Simulation summary

rock-salt sodium bromide
functional: r2SCAN+rVV10
lowest directional κ_L at 300 K (r2SCAN, phonon BTE): 3.72 W/m-K
off-diagonal fraction κ_OD/κ_L at 300 K (BTE, r2SCAN): 2 %
⟨Γ/ω⟩ (phonon BTE, r2SCAN, 300 K): 4.7 %
max-to-min anisotropy ratio of the phonon thermal conductivity at 300 K from r²SCAN BTE calculations: 1.00
MFP below which phonons contribute 50% of κ_lat at 300 K (r²SCAN, BTE): 17.8 nm
mean κ_lat at 300 K with no phonon–isotope scattering (r2SCAN phonon BTE): 3.74 W/m-K

RbSc5Te8 (space group C2/m)
functional: r2SCAN+rVV10
lowest directional κ_L at 300 K (r2SCAN, phonon BTE): 0.68 W/m-K
coherence fraction κ_C/(κ_P + κ_C) at 300 K in vdW-corrected r2SCAN: 13 %
mean fractional phonon linewidth ⟨Γ/ω⟩ at T = 300 K from vdW-corrected r²SCAN: 2.8 %
max-to-min anisotropy ratio of the phonon thermal conductivity at 300 K from r²SCAN BTE calculations: 2.44
MFP below which phonons contribute 50% of κ_lat at 300 K (r²SCAN, BTE): 9.0 nm
mean κ_lat at 300 K with no phonon–isotope scattering (r2SCAN phonon BTE): 1.07 W/m-K